Simulation summary

crystal & system & theory & remark & result \\
\hline
hydroxylated m-HfO$_2$($\bar{1}$11) (terminal OH 2.3 nm⁻², bridging OH 2.3 nm⁻²) & one impact of a neutral 25 eV Ar atom, normal incidence, b = 0.89 Å and 1.97 Å to O atoms at 1.8 Å and 1.3 Å below the top respectively, T$_s$ = 0 K, taken at maximum projectile force & HSE06 on r²SCAN geometries & not checked against measurements; one trajectory, not a mean & potential energy relative to the slab at rest and the projectile at infinity 13.24 eV \\
(Sr, Mo)-codoped t-HfO$_2$ (P42/nmc) with dopants on 6.25% and 6.25% of cation sites, respectively & zero stress, one Hf$_{28}$Sr$_2$Mo$_2$O$_{64}$ special quasirandom structure (SQS) & r²SCAN+rVV10 & this method missed its lab check; the tetragonal cell is distorted, and is tetragonal only on average & ε$_r$^S (static, mean) 30.3; smallest eigenvalue of the static ε$_r$ tensor at zero strain change 23.2; middle principal static relative permittivity at fixed strain 30.6; largest principal static ε$_r$ at constant strain 37.1 \\
IrAl (CsCl prototype), Σ3 (112)[1$\bar{1}$0] symmetric tilt grain boundary, Co on Al site & solute on the Al site 1.3 Å away from the interface plane, boundary area of 0.88 nm² per solute atom & DFT-r2SCAN & not checked against measurements & E$_{seg}$ relative to a substitutional site in bulk IrAl (negative if bound) -0.12 eV \\
hexagonal La$_2$O$_3$ & point defect Cu$_\text{La}$, M$_{tot}$ = 1 μ_B at q = -1, M$_{tot}$ = 0 μ_B at q = -2 & DFT-HSE06 & it has rearranged away from the named sites; one vibration describes it poorly; such values missed their lab check & mean number of phonons emitted (Huang–Rhys factor) on relaxing in charge state -1 from the charge -2 geometry 57; effective mode energy in charge state -1, one-dimensional -1/-2 configuration coordinate 25 meV; mean number of phonons emitted (Huang–Rhys factor) on relaxing in charge state -2 from the charge -1 geometry 87; effective mode energy in charge state -2, one-dimensional -1/-2 configuration coordinate 22 meV; free-to-bound emission linewidth at 0 K (electron capture in charge state -1) 0.47 eV \\
amorphous sp² network of BN & reaction B-N + HCl → B-Cl + H-N of one molecule with one B-N bond, for cleavage of one 1.45 Å bond selected for a low transition-state energy, where the attacked B has 3 N neighbors and the departing N has 3 B neighbors, with angles of 112° and 115° to the bond at that N & r²SCAN+rVV10 & the glass is a bond-switching model; the molecule falls apart with next to no barrier; the attacked bond doesn't fully break & zero-point energy correction to the reaction energy (relative to the free gas and the empty glass) 0.18 eV \\
a-In–Ga–Zn–O with cation ratio In:Ga:Zn = 1:1:4 & O atom (bonded to 2 Ga and 1 Zn at 1.84 to 1.96 Å), quenched sample no. 5, free of defects & DFT-r2SCAN & such values missed their lab check; a learned potential made the glass & C_Q (e²qQ/h) of ¹⁷O 4.64 MHz; quadrupolar asymmetry parameter η$_Q$ 0.61 \\
β-Si$_3$N$_4$(0001) termination carrying 6.0 NH$_2$ + 6.0 NH per nm² & N atom (in BClH3N2; bonded to H, B and N) of the adsorbed product of the step N-BCl2* + N2H4 → N-BCl(NHNH2)* + HCl (earlier: BCl3 binds at N-H and loses Cl as HCl), surface coverage 0.67 nm⁻² & r²SCAN on r²SCAN+rVV10 geometries & the product may have lower forms & ground-state Bader charge of N -1.22 e; Bader atomic charge q(N) in the core-hole final state, hole charge counted -1.11 e; adsorbate Bader electron gain in the core-hole state (overstates charge transfer) 0.18 \\
layered hexagonal (held flat) ZnO with Cd on 8.33% of the cation sites & clamped to the wurtzite phase's (0001) plane at +2% biaxial strain, one quasi-random Zn44Cd4O48 cell & r²SCAN+rVV10 & - & cell volume normalised by the number of cation sites 22.54 Å³; c/a axial ratio 1.420; mean biaxial stress (tension positive) -11.5 GPa \\